Relaxed structures from a DFT study of Cd on Ga's site next to Fe on Ga's site in GaN (P63mc)

They can include metastable forms and reference structures, such as a clean host or a free molecule. Learned potentials proposed many of the starting structures, and made any amorphous part.

A periodic cell (CdFeGa148N150, charge +1, net moment 3 μB), relaxed in HSE06:
300
Lattice="15.9242 0 0 -7.9621 13.7908 0 0 0 15.534" pbc="T T T"
Ga -0.002 1.834 0.001
Ga 3.178 1.846 0.001
Ga 9.564 1.848 0.002
Ga 12.742 1.835 0.001
Ga -1.59 4.578 0.006
Ga 1.605 4.568 0.007
Ga 4.782 4.594 0
Ga 7.963 4.598 -0.001
Ga 11.148 4.583 0.006
Ga -3.189 7.304 0.025
Ga 0.04 7.275 0.007
Ga 3.204 7.344 0.006
Ga 6.375 7.354 0.001
Ga 9.55 7.354 0.002
Ga -4.826 10.134 0.013
Cd -1.554 10.134 -0.001
Ga 1.674 10.121 0
Ga 4.805 10.119 0.006
Ga 7.953 10.121 0.003
Ga 3.193 12.878 0.002
Ga 6.371 12.876 0
N 6.37 1.837 1.948
N 0.009 7.348 1.948
N 1.592 10.103 1.942
N -3.182 12.869 1.946
N -0.003 12.867 1.947
N -0.001 1.836 1.952
N 3.184 1.837 1.952
N 9.556 1.838 1.952
N 12.739 1.837 1.952
N -1.591 4.594 1.956
N 1.595 4.589 1.957
N 4.778 4.595 1.952
N 7.964 4.596 1.951
N 11.148 4.593 1.954
N -3.184 7.348 1.961
N 3.189 7.352 1.955
N 6.372 7.355 1.953
N 9.557 7.355 1.953
N -4.776 10.11 1.955
N 4.781 10.113 1.955
N 7.962 10.114 1.953
N -6.368 12.87 1.95
N 3.183 12.868 1.952
N 6.369 12.871 1.952
N -1.586 10.088 2.136
Ga 1.593 0.918 2.589
Ga 4.778 0.92 2.587
Ga 7.962 0.92 2.587
Ga 11.147 0.918 2.59
Ga 14.332 0.918 2.59
Ga 0.002 3.672 2.594
Ga 3.19 3.673 2.593
Ga 6.371 3.676 2.587
Ga 9.553 3.675 2.591
Ga 12.74 3.673 2.593
Ga -1.589 6.43 2.598
Ga 1.604 6.424 2.596
Ga 4.783 6.432 2.592
Ga 7.962 6.434 2.59
Ga 11.141 6.428 2.597
Ga -3.2 9.179 2.631
Ga 0.019 9.173 2.633
Ga 3.194 9.188 2.593
Ga 6.373 9.192 2.594
Ga 9.55 9.192 2.594
Ga -4.775 11.954 2.591
Ga -1.595 11.961 2.615
Ga 1.589 11.95 2.587
Ga 4.779 11.952 2.592
Ga 7.962 11.953 2.59
N 1.592 0.919 4.54
N 4.776 0.92 4.539
N 7.963 0.919 4.539
N 11.147 0.918 4.541
N 14.331 0.919 4.542
N 0.001 3.676 4.545
N 3.186 3.677 4.544
N 6.37 3.677 4.539
N 9.554 3.677 4.541
N 12.739 3.676 4.543
N -1.59 6.435 4.548
N 1.595 6.432 4.546
N 4.778 6.435 4.544
N 7.962 6.435 4.541
N 11.145 6.432 4.546
N 3.187 9.192 4.543
N 6.369 9.193 4.544
N 9.551 9.193 4.544
N 1.591 11.947 4.539
N -4.778 11.95 4.542
N 4.777 11.951 4.542
N 7.961 11.952 4.54
N -3.2 9.183 4.576
N 0.016 9.181 4.577
N -1.593 11.96 4.564
Ga -0.001 1.837 5.178
Ga 3.184 1.838 5.176
Ga 6.369 1.839 5.173
Ga 9.555 1.838 5.175
Ga 12.739 1.837 5.178
Ga -1.592 4.593 5.18
Ga 1.594 4.593 5.181
Ga 4.779 4.596 5.178
Ga 7.961 4.596 5.177
Ga 11.145 4.592 5.179
Ga -3.188 7.345 5.192
Ga 0.005 7.344 5.194
Ga 3.187 7.354 5.181
Ga 6.37 7.354 5.179
Ga 9.552 7.354 5.179
Ga -4.787 10.114 5.188
Ga -1.593 10.11 5.173
Ga 1.602 10.114 5.191
Ga 4.779 10.113 5.179
Ga 7.959 10.114 5.178
Ga -6.372 12.872 5.175
Ga -3.19 12.876 5.183
Ga 0.004 12.874 5.182
Ga 3.185 12.871 5.175
Ga 6.369 12.872 5.177
N -0.002 1.84 7.13
N 3.182 1.841 7.128
N 6.369 1.842 7.125
N 9.555 1.84 7.127
N 12.739 1.839 7.13
N -1.593 4.596 7.133
N 1.591 4.599 7.135
N 4.776 4.599 7.131
N 7.961 4.598 7.129
N 11.146 4.596 7.131
N -3.185 7.35 7.143
N 0 7.351 7.145
N 3.182 7.357 7.137
N 6.368 7.356 7.132
N 9.552 7.355 7.13
N -4.783 10.115 7.138
N -1.594 10.113 7.133
N 1.595 10.115 7.141
N 4.775 10.113 7.133
N 7.958 10.115 7.13
N -6.374 12.874 7.126
N -3.189 12.875 7.133
N 0.003 12.874 7.134
N 3.185 12.872 7.129
N 6.368 12.872 7.13
Ga 1.591 0.921 7.763
Ga 4.775 0.926 7.76
Ga 7.961 0.926 7.76
Ga 11.146 0.921 7.763
Ga 14.331 0.92 7.765
Ga -0.001 3.676 7.766
Ga 3.185 3.678 7.765
Ga 6.369 3.679 7.763
Ga 9.552 3.678 7.763
Ga 12.737 3.676 7.765
Ga -1.593 6.43 7.769
Ga 1.594 6.434 7.772
Ga 4.777 6.436 7.767
Ga 7.96 6.435 7.765
Ga 11.141 6.432 7.765
Ga -3.189 9.194 7.759
Ga -0.001 9.195 7.758
Ga 3.186 9.194 7.771
Ga 6.368 9.194 7.765
Ga 9.548 9.193 7.764
Ga -4.784 11.957 7.76
Ga -1.594 11.956 7.756
Ga 1.595 11.956 7.764
Ga 4.777 11.954 7.764
Ga 7.96 11.954 7.764
N 1.59 0.922 9.716
N 4.775 0.93 9.71
N 7.961 0.929 9.711
N 11.146 0.921 9.717
N 14.33 0.921 9.718
N -0.002 3.679 9.72
N 3.182 3.683 9.718
N 6.368 3.682 9.717
N 9.553 3.681 9.717
N 12.738 3.679 9.72
N -1.591 6.435 9.726
N 1.587 6.441 9.733
N 4.773 6.439 9.721
N 7.959 6.437 9.719
N 11.141 6.434 9.718
N -3.19 9.194 9.719
N -0.003 9.198 9.721
N 3.179 9.197 9.731
N 6.365 9.195 9.719
N 9.547 9.193 9.716
N -4.785 11.957 9.709
N -1.594 11.96 9.714
N 1.595 11.954 9.719
N 4.776 11.954 9.719
N 7.959 11.954 9.717
Ga 3.181 1.843 10.349
Ga 6.367 1.844 10.349
Ga 9.555 1.843 10.349
Ga -3.191 7.349 10.337
Ga -0.006 7.36 10.342
Ga -4.789 10.122 10.332
Ga -1.599 10.123 10.325
Ga 1.588 10.121 10.34
Ga 7.957 10.117 10.35
Ga -3.196 12.883 10.332
Ga 0.004 12.885 10.334
Ga -0.002 1.839 10.352
Ga 12.739 1.839 10.352
Ga -1.594 4.592 10.355
Ga 1.59 4.595 10.354
Ga 4.776 4.599 10.352
Ga 7.96 4.599 10.352
Ga 11.145 4.595 10.351
Ga 3.186 7.356 10.358
Ga 6.368 7.357 10.353
Ga 9.549 7.356 10.351
Ga 4.778 10.118 10.353
Ga -6.375 12.876 10.35
Ga 3.188 12.876 10.352
Ga 6.369 12.874 10.352
N -0.002 1.84 12.306
N 3.179 1.844 12.301
N 6.368 1.843 12.303
N 9.558 1.845 12.303
N 12.74 1.84 12.306
N -1.593 4.595 12.311
N 1.588 4.599 12.307
N 4.775 4.6 12.306
N 7.962 4.6 12.306
N 11.147 4.597 12.306
N -3.188 7.342 12.292
N -0.012 7.358 12.331
N 3.182 7.358 12.313
N 6.369 7.358 12.307
N 9.553 7.358 12.307
N -4.789 10.123 12.286
N -1.579 10.113 12.3
N 1.585 10.125 12.325
N 4.776 10.117 12.307
N 7.959 10.117 12.304
N -6.374 12.875 12.305
N -3.202 12.884 12.278
N 0.015 12.889 12.281
N 3.188 12.875 12.308
N 6.368 12.873 12.307
Ga 1.59 0.922 12.941
Ga 4.772 0.93 12.937
Ga 7.963 0.935 12.937
Ga 11.148 0.926 12.942
Ga 14.332 0.92 12.942
Ga 0 3.674 12.946
Ga 3.186 3.678 12.942
Ga 6.369 3.681 12.941
Ga 9.553 3.681 12.939
Ga 12.736 3.674 12.943
Ga 4.782 6.434 12.944
Ga 7.96 6.437 12.941
Ga 11.138 6.432 12.936
Ga -3.209 9.183 12.878
Fe 0.014 9.187 12.923
Ga 6.372 9.194 12.941
Ga 9.547 9.196 12.935
Ga -4.78 11.961 12.933
Ga -1.592 12.007 12.898
Ga 1.592 11.981 12.945
Ga 4.78 11.956 12.945
Ga 7.96 11.956 12.942
Ga -1.613 6.421 12.95
Ga 1.609 6.425 12.955
Ga 3.201 9.189 12.951
N -3.371 9.085 14.812
N 0.217 9.053 14.755
N -1.601 12.139 14.801
N 1.591 0.922 14.895
N 7.975 0.948 14.89
N 11.149 0.921 14.895
N 14.331 0.92 14.895
N 4.764 0.952 14.889
N 0.002 3.673 14.899
N 3.192 3.676 14.893
N 6.374 3.683 14.894
N 9.556 3.683 14.893
N 12.74 3.675 14.897
N -1.587 6.429 14.903
N 1.627 6.396 14.899
N 4.788 6.432 14.896
N 7.965 6.436 14.895
N 11.137 6.423 14.893
N 3.232 9.184 14.897
N 6.379 9.191 14.894
N 9.535 9.191 14.891
N -4.777 11.957 14.891
N 1.593 11.951 14.896
N 4.78 11.953 14.898
N 7.961 11.954 14.896
Ga 6.368 1.846 15.528
Ga -6.374 12.879 15.532
Ga -3.196 12.91 15.524
Ga 0.009 12.904 15.529

A periodic cell (CdFeGa148N150, net moment 4 μB), relaxed in HSE06:
300
Lattice="15.9242 0 0 -7.9621 13.7908 0 0 0 15.534" pbc="T T T"
Ga 3.184 1.84 -0.001
Ga 11.147 4.593 -0.001
Ga 6.369 7.355 -0.001
Ga -4.778 10.115 0.001
Ga 6.369 12.871 -0.001
N -0.003 1.838 1.948
N 6.373 1.844 1.948
N -1.592 4.589 1.948
N 7.962 4.594 1.949
N -3.181 7.336 1.93
N 9.555 7.338 1.93
N -1.578 10.126 1.922
N 7.95 10.119 1.933
N -6.382 12.879 1.929
N -3.17 12.885 1.928
N 3.184 1.84 1.951
N 9.556 1.839 1.951
N 12.738 1.835 1.951
N 1.591 4.597 1.952
N 4.777 4.599 1.951
N 11.148 4.593 1.953
N -0.003 7.352 1.951
N 3.182 7.356 1.952
N 6.369 7.355 1.952
N -4.771 10.112 1.969
N 1.59 10.114 1.954
N 4.771 10.113 1.952
N 0.003 12.876 1.951
N 3.183 12.87 1.952
N 6.366 12.87 1.952
Ga -3.156 9.179 2.515
Ga 1.59 0.92 2.588
Ga 4.781 0.926 2.588
Ga 7.961 0.925 2.587
Ga 11.146 0.919 2.586
Ga 14.332 0.917 2.587
Ga 0 3.673 2.586
Ga 3.185 3.678 2.587
Ga 6.37 3.68 2.587
Ga 9.553 3.678 2.586
Ga 12.739 3.672 2.587
Ga -1.593 6.422 2.581
Ga 1.593 6.433 2.585
Ga 4.778 6.437 2.587
Ga 7.962 6.432 2.587
Ga 11.145 6.434 2.578
Ga -0.005 9.193 2.554
Ga 3.182 9.193 2.585
Ga 6.368 9.196 2.586
Ga 9.532 9.178 2.565
Ga -4.776 11.988 2.57
Ga -1.595 11.963 2.575
Ga 1.591 11.956 2.585
Ga 4.777 11.952 2.587
Ga 7.965 11.951 2.584
N 7.965 0.926 4.541
N 11.144 0.917 4.54
N 14.328 0.917 4.541
N 1.576 0.955 4.538
N 4.797 0.964 4.538
N 0.002 3.676 4.539
N 3.184 3.688 4.54
N 6.369 3.685 4.539
N 9.555 3.678 4.541
N 12.737 3.67 4.541
N -1.573 6.393 4.536
N 1.59 6.438 4.54
N 4.769 6.439 4.54
N 7.944 6.408 4.539
N 11.153 6.44 4.538
N -2.939 9.079 4.46
N 9.405 9.091 4.468
N -0.022 9.185 4.533
N 3.158 9.195 4.541
N 6.334 9.193 4.539
N -1.593 11.955 4.538
N 1.586 11.956 4.541
N 4.771 11.952 4.542
N 7.965 11.952 4.539
N -4.767 12.161 4.465
Ga -0.007 1.844 5.179
Ga 3.183 1.846 5.172
Ga 9.558 1.841 5.178
Ga 12.737 1.832 5.177
Ga 6.377 1.857 5.18
Ga -1.588 4.568 5.181
Ga 1.591 4.594 5.176
Ga 4.777 4.601 5.176
Ga 7.958 4.589 5.18
Ga 11.147 4.592 5.177
Ga -3.154 7.289 5.192
Ga -0.006 7.324 5.184
Ga 9.531 7.334 5.177
Ga 3.181 7.354 5.179
Ga 6.367 7.354 5.173
Cd -4.769 10.133 5.192
Fe -1.573 10.105 5.166
Ga 1.592 10.134 5.191
Ga 4.761 10.116 5.179
Ga 7.943 10.105 5.172
Ga -6.37 12.903 5.171
Ga -3.187 12.92 5.177
Ga 0 12.884 5.181
Ga 3.185 12.875 5.178
Ga 6.373 12.868 5.175
N -0.003 1.839 7.132
N 3.184 1.842 7.128
N 6.373 1.845 7.133
N 9.556 1.839 7.13
N 12.738 1.836 7.13
N -1.592 4.591 7.133
N 1.59 4.598 7.129
N 4.777 4.599 7.13
N 7.962 4.595 7.133
N 11.148 4.598 7.13
N -3.179 7.351 7.135
N -0.002 7.353 7.131
N 3.182 7.356 7.13
N 6.369 7.355 7.129
N 9.553 7.353 7.133
N -1.591 10.114 7.123
N 1.587 10.114 7.132
N 4.771 10.113 7.13
N 7.962 10.11 7.13
N -6.367 12.874 7.131
N -3.185 12.881 7.133
N -0.002 12.875 7.131
N 3.182 12.87 7.13
N 6.37 12.868 7.13
N -4.768 10.112 7.352
Ga 1.592 0.919 7.766
Ga 4.778 0.927 7.768
Ga 7.962 0.925 7.768
Ga 11.146 0.919 7.767
Ga 14.332 0.916 7.766
Ga 0.001 3.674 7.77
Ga 3.185 3.678 7.765
Ga 6.369 3.681 7.769
Ga 9.554 3.679 7.767
Ga 12.738 3.674 7.768
Ga -1.591 6.427 7.776
Ga 1.594 6.433 7.769
Ga 4.778 6.437 7.765
Ga 7.961 6.435 7.767
Ga 11.143 6.437 7.77
Ga -3.18 9.184 7.813
Ga 0.001 9.189 7.773
Ga 3.184 9.193 7.769
Ga 6.37 9.195 7.765
Ga 9.55 9.189 7.801
Ga 7.969 11.949 7.764
Ga -4.775 11.963 7.803
Ga -1.6 11.96 7.767
Ga 1.59 11.957 7.77
Ga 4.778 11.952 7.766
N 1.591 0.923 9.72
N 4.779 0.925 9.721
N 7.963 0.921 9.719
N 11.146 0.919 9.719
N 14.331 0.919 9.719
N 0.001 3.677 9.721
N 3.185 3.68 9.718
N 6.369 3.68 9.721
N 9.554 3.677 9.719
N 12.739 3.675 9.72
N -1.59 6.43 9.724
N 1.592 6.435 9.72
N 4.776 6.437 9.718
N 7.96 6.433 9.721
N 11.148 6.435 9.724
N 0.003 9.193 9.722
N 3.183 9.194 9.719
N 6.365 9.194 9.719
N -1.593 11.952 9.722
N 1.592 11.952 9.72
N 4.776 11.952 9.718
N 7.963 11.951 9.721
N -3.165 9.181 9.761
N 9.538 9.183 9.756
N -4.776 11.973 9.757
Ga -4.778 10.114 10.342
Ga -0.001 1.838 10.354
Ga 3.184 1.841 10.354
Ga 6.37 1.842 10.355
Ga 9.555 1.839 10.355
Ga 12.739 1.837 10.355
Ga -1.592 4.591 10.357
Ga 1.593 4.596 10.356
Ga 4.776 4.598 10.355
Ga 7.961 4.597 10.355
Ga 11.147 4.595 10.355
Ga -3.182 7.346 10.371
Ga 9.551 7.35 10.367
Ga 0.001 7.353 10.358
Ga 3.185 7.355 10.356
Ga 6.369 7.356 10.354
Ga -1.586 10.115 10.369
Ga 1.594 10.114 10.357
Ga 4.776 10.114 10.354
Ga 7.956 10.114 10.365
Ga -6.374 12.877 10.366
Ga -3.183 12.88 10.366
Ga 0 12.874 10.354
Ga 3.185 12.872 10.356
Ga 6.37 12.87 10.352
N -0.002 1.839 12.307
N 3.184 1.841 12.306
N 6.371 1.841 12.307
N 9.555 1.839 12.308
N 12.739 1.837 12.308
N -1.592 4.593 12.308
N 1.592 4.597 12.308
N 4.777 4.598 12.308
N 7.962 4.596 12.307
N 11.147 4.593 12.306
N -3.184 7.349 12.32
N 0.001 7.354 12.309
N 3.184 7.355 12.308
N 6.368 7.355 12.306
N 9.554 7.35 12.318
N -4.777 10.113 12.307
N -1.587 10.115 12.319
N 1.594 10.114 12.308
N 4.775 10.114 12.307
N 7.957 10.114 12.317
N -6.374 12.875 12.317
N -3.181 12.876 12.316
N 0.003 12.874 12.305
N 3.185 12.871 12.308
N 6.366 12.872 12.305
Ga 1.592 0.923 12.943
Ga 4.777 0.925 12.943
Ga 7.962 0.922 12.942
Ga 11.147 0.919 12.944
Ga 14.331 0.918 12.943
Ga 0.001 3.675 12.943
Ga 3.185 3.678 12.944
Ga 6.369 3.679 12.943
Ga 9.554 3.677 12.943
Ga 12.739 3.675 12.943
Ga -1.589 6.43 12.943
Ga 1.594 6.434 12.944
Ga 4.777 6.436 12.944
Ga 7.959 6.434 12.943
Ga 11.145 6.429 12.943
Ga -3.188 9.195 12.939
Ga 0.004 9.192 12.943
Ga 3.185 9.194 12.944
Ga 6.367 9.193 12.944
Ga 9.556 9.195 12.941
Ga -4.778 11.951 12.94
Ga -1.589 11.958 12.941
Ga 1.593 11.953 12.943
Ga 4.777 11.952 12.943
Ga 7.958 11.954 12.943
N 1.593 0.925 14.893
N 4.777 0.927 14.892
N 7.963 0.921 14.895
N 11.146 0.918 14.897
N 14.331 0.918 14.896
N 0.001 3.676 14.895
N 3.185 3.679 14.897
N 6.369 3.679 14.895
N 9.554 3.677 14.896
N 12.739 3.675 14.896
N -1.587 6.429 14.894
N 1.593 6.435 14.897
N 4.776 6.436 14.897
N 7.957 6.433 14.893
N 11.147 6.428 14.891
N -3.185 9.192 14.897
N 0.005 9.19 14.895
N 3.184 9.194 14.897
N 6.365 9.192 14.895
N 9.555 9.194 14.897
N -4.777 11.952 14.896
N -1.587 11.959 14.888
N 1.592 11.952 14.897
N 4.776 11.952 14.897
N 7.957 11.954 14.891
Ga 0 1.837 15.531
Ga 6.37 1.842 15.531
Ga 9.555 1.839 15.532
Ga 12.74 1.836 15.532
Ga -1.592 4.591 15.53
Ga 1.592 4.595 15.532
Ga 4.777 4.598 15.532
Ga 7.961 4.597 15.531
Ga -3.185 7.345 15.514
Ga 9.553 7.349 15.52
Ga 0 7.351 15.527
Ga 3.185 7.355 15.532
Ga -1.587 10.12 15.505
Ga 1.594 10.114 15.528
Ga 4.777 10.113 15.532
Ga 7.957 10.116 15.522
Ga -6.375 12.875 15.521
Ga -3.181 12.878 15.519
Ga 0.002 12.875 15.531
Ga 3.185 12.871 15.532

A periodic cell (CdFeGa148N150, charge -1, net moment 5 μB), relaxed in HSE06:
300
Lattice="15.9242 0 0 -7.9621 13.7908 0 0 0 15.534" pbc="T T T"
Ga 6.373 1.836 0.002
Ga 9.552 1.838 0.001
Ga 12.733 1.836 0.003
Ga -1.593 4.603 0.003
Ga 4.775 4.599 0.001
Ga 7.96 4.597 0.001
Ga 11.146 4.597 0.001
Ga -3.186 7.356 0.001
Ga -0.001 7.355 0
Ga 3.186 7.356 0
Ga 6.369 7.355 0
Ga 9.553 7.356 0.001
Ga -4.773 10.111 0.002
Ga -1.593 10.112 0
Ga 1.592 10.113 -0.001
Ga 4.776 10.111 0
Ga 7.959 10.113 0.001
Ga 0 12.871 0
Ga 3.184 12.871 0
N 3.37 1.947 1.874
N -0.202 1.955 1.869
N -6.371 12.656 1.874
N -3.183 12.87 1.949
N 6.411 1.841 1.951
N 9.552 1.84 1.952
N 12.693 1.841 1.953
N -1.618 4.635 1.953
N 1.592 4.601 1.952
N 4.799 4.633 1.951
N 7.965 4.6 1.953
N 11.141 4.6 1.953
N 9.553 7.35 1.953
N -3.188 7.355 1.952
N 0 7.36 1.954
N 3.184 7.36 1.954
N 6.37 7.354 1.952
N -4.759 10.076 1.951
N -1.589 10.112 1.953
N 1.592 10.113 1.952
N 4.772 10.111 1.954
N 7.941 10.076 1.951
N 0.003 12.868 1.953
N 3.18 12.868 1.954
N 6.365 12.869 1.952
Cd 1.586 0.922 2.579
Ga 4.801 0.932 2.579
Ga 7.973 0.917 2.59
Ga 11.131 0.917 2.591
Ga 14.296 0.929 2.583
Ga -0.027 3.702 2.583
Ga 3.209 3.693 2.579
Ga 6.37 3.678 2.582
Ga 9.553 3.677 2.587
Ga 12.736 3.679 2.583
Ga -1.599 6.449 2.591
Ga 1.592 6.434 2.587
Ga 4.781 6.447 2.59
Ga 7.961 6.436 2.586
Ga 11.146 6.436 2.587
Ga -3.178 9.185 2.59
Ga 0.001 9.195 2.588
Ga 3.182 9.195 2.589
Ga 6.361 9.184 2.59
Ga 9.553 9.193 2.581
Ga -4.777 11.924 2.579
Ga 1.591 11.949 2.588
Ga 7.96 11.923 2.579
Ga -1.596 11.954 2.585
Ga 4.778 11.952 2.587
N 4.78 0.921 4.542
N 7.964 0.918 4.545
N 11.141 0.918 4.546
N 14.324 0.921 4.545
N -0.006 3.683 4.545
N 3.188 3.681 4.543
N 6.37 3.678 4.54
N 9.553 3.677 4.542
N 12.737 3.678 4.542
N -1.594 6.441 4.546
N 1.591 6.437 4.543
N 4.777 6.44 4.545
N 7.961 6.436 4.542
N 11.146 6.436 4.542
N -3.183 9.192 4.545
N 0 9.195 4.543
N 3.183 9.195 4.543
N 6.365 9.191 4.545
N 9.553 9.193 4.54
N -4.778 11.947 4.542
N 7.96 11.947 4.543
N -1.593 11.952 4.542
N 1.591 11.951 4.543
N 4.775 11.951 4.543
N 1.589 0.921 4.762
Ga -0.009 1.843 5.205
Ga 3.188 1.842 5.204
Ga 6.368 1.838 5.175
Ga 9.553 1.839 5.179
Ga 12.737 1.838 5.177
Ga -1.594 4.599 5.177
Ga 1.592 4.591 5.174
Ga 4.775 4.597 5.175
Ga 7.96 4.597 5.174
Ga 11.146 4.597 5.175
Ga -3.186 7.356 5.179
Ga 0 7.355 5.177
Ga 3.183 7.355 5.176
Ga 6.369 7.355 5.179
Ga 9.553 7.356 5.174
Ga -4.778 10.114 5.175
Ga -1.593 10.115 5.176
Ga 1.591 10.113 5.177
Ga 4.776 10.114 5.176
Ga 7.96 10.114 5.175
Ga -6.371 12.866 5.204
Ga -3.192 12.875 5.172
Ga -0.002 12.871 5.176
Ga 3.184 12.87 5.177
Ga 6.374 12.874 5.174
N 6.374 1.839 7.131
N 9.553 1.84 7.132
N 12.733 1.839 7.132
N -1.597 4.601 7.132
N 1.591 4.597 7.133
N 4.78 4.601 7.131
N 7.962 4.598 7.129
N 11.145 4.598 7.13
N -3.187 7.355 7.132
N -0.001 7.356 7.131
N 3.184 7.356 7.131
N 6.37 7.354 7.132
N 9.554 7.354 7.129
N -4.776 10.108 7.131
N -1.592 10.112 7.13
N 1.592 10.113 7.131
N 4.775 10.112 7.131
N 7.959 10.108 7.131
N -3.185 12.871 7.131
N 0 12.871 7.13
N 3.183 12.871 7.131
N 6.368 12.871 7.133
N 3.203 1.85 7.164
N -0.021 1.85 7.165
N -6.371 12.849 7.164
Ga 1.591 0.92 7.744
Ga 4.782 0.919 7.773
Ga 7.962 0.919 7.765
Ga 11.144 0.919 7.765
Ga 14.325 0.919 7.775
Ga -0.004 3.683 7.775
Ga 3.187 3.683 7.774
Ga 6.369 3.678 7.763
Ga 9.553 3.678 7.765
Ga 12.737 3.678 7.764
Ga -1.594 6.437 7.765
Ga 1.592 6.435 7.763
Ga 4.777 6.437 7.765
Ga 7.962 6.435 7.765
Ga 11.145 6.435 7.765
Ga -3.185 9.193 7.765
Ga -0.001 9.194 7.766
Ga 3.184 9.194 7.766
Ga 6.368 9.193 7.765
Ga 9.554 9.193 7.763
Ga -4.775 11.947 7.773
Ga 7.958 11.946 7.774
Ga -1.594 11.952 7.763
Ga 1.591 11.952 7.766
Ga 4.777 11.952 7.763
N 1.592 0.919 9.712
N 4.783 0.917 9.725
N 7.964 0.918 9.718
N 11.144 0.918 9.718
N 14.326 0.918 9.727
N -0.002 3.683 9.727
N 3.186 3.683 9.725
N 6.371 3.678 9.717
N 9.554 3.678 9.719
N 12.737 3.679 9.717
N -1.593 6.438 9.718
N 1.592 6.439 9.716
N 4.777 6.437 9.718
N 7.962 6.435 9.719
N 11.146 6.435 9.719
N -3.184 9.192 9.718
N 0 9.194 9.719
N 3.184 9.194 9.719
N 6.367 9.192 9.718
N 9.554 9.191 9.716
N -4.773 11.947 9.725
N -1.589 11.95 9.716
N 4.773 11.95 9.716
N 7.957 11.947 9.725
N 1.592 11.951 9.719
Ga 3.182 1.837 10.348
Ga -6.37 12.873 10.348
Ga 0.003 1.837 10.352
Ga 6.372 1.84 10.354
Ga 9.554 1.838 10.355
Ga 12.736 1.84 10.355
Ga -1.596 4.598 10.355
Ga 1.592 4.601 10.353
Ga 4.779 4.598 10.354
Ga 7.961 4.597 10.356
Ga 11.146 4.597 10.356
Ga -3.185 7.355 10.355
Ga 0 7.355 10.355
Ga 3.184 7.355 10.355
Ga 6.369 7.355 10.355
Ga 9.554 7.355 10.356
Ga -4.778 10.11 10.354
Ga -1.593 10.113 10.355
Ga 1.592 10.113 10.356
Ga 4.776 10.113 10.355
Ga 7.961 10.11 10.354
Ga -3.182 12.869 10.353
Ga 0 12.871 10.354
Ga 3.184 12.871 10.355
Ga 6.366 12.869 10.353
N 0.001 1.838 12.307
N 3.188 1.84 12.301
N 6.376 1.842 12.302
N 9.554 1.839 12.306
N 12.733 1.842 12.303
N -1.599 4.6 12.303
N 1.593 4.603 12.299
N 4.782 4.6 12.303
N 7.963 4.597 12.308
N 11.145 4.597 12.308
N -3.186 7.354 12.306
N 0 7.355 12.307
N 3.185 7.356 12.307
N 6.37 7.354 12.306
N 9.554 7.354 12.308
N -4.777 10.106 12.303
N -1.592 10.112 12.307
N 1.592 10.113 12.308
N 4.776 10.112 12.307
N 7.961 10.106 12.303
N -6.369 12.867 12.301
N -3.179 12.868 12.299
N 0.001 12.871 12.307
N 3.184 12.871 12.307
N 6.364 12.867 12.299
Ga 4.782 0.917 12.933
Ga 7.963 0.919 12.944
Ga 11.146 0.919 12.946
Ga 14.326 0.915 12.934
Ga 0 3.684 12.934
Ga 3.185 3.681 12.933
Ga 6.369 3.677 12.946
Ga 9.554 3.677 12.945
Ga 12.739 3.677 12.947
Ga -1.593 6.435 12.946
Ga 1.592 6.436 12.947
Ga 4.777 6.436 12.944
Ga 7.961 6.435 12.945
Ga 11.146 6.436 12.945
Ga -3.185 9.193 12.944
Ga -0.001 9.193 12.945
Ga 3.185 9.193 12.945
Ga 6.369 9.193 12.944
Ga 9.554 9.194 12.946
Ga -4.773 11.948 12.933
Ga 7.959 11.949 12.933
Ga -1.592 11.951 12.946
Ga 1.592 11.952 12.945
Ga 4.777 11.951 12.947
Ga 1.598 0.915 12.952
N 1.622 0.902 14.898
N 4.802 0.91 14.872
N 7.967 0.917 14.894
N 11.138 0.918 14.895
N 14.295 0.9 14.872
N -0.002 3.718 14.872
N 3.187 3.695 14.873
N 6.37 3.678 14.897
N 9.553 3.678 14.897
N 12.737 3.678 14.898
N -1.596 6.443 14.895
N 1.595 6.444 14.898
N 4.778 6.44 14.894
N 7.961 6.435 14.897
N 11.146 6.436 14.897
N -3.181 9.19 14.894
N 0.001 9.194 14.897
N 3.183 9.194 14.897
N 6.366 9.19 14.894
N 9.554 9.193 14.897
N -4.758 11.934 14.872
N -1.587 11.948 14.897
N 4.771 11.945 14.898
N 7.948 11.941 14.873
N 1.592 11.95 14.897
Fe -0.018 1.849 15.512
Ga 3.216 1.849 15.517
Ga 1.595 4.597 15.531
Ga -6.364 12.838 15.517
Ga -3.187 12.872 15.528
Ga 6.37 12.868 15.531
